Simulation summary

Task: estimate the MS-B86bl result for CuMo4Nb3 (I4/mmm, #139).
Answer: calculated band-gap energy 0.00 eV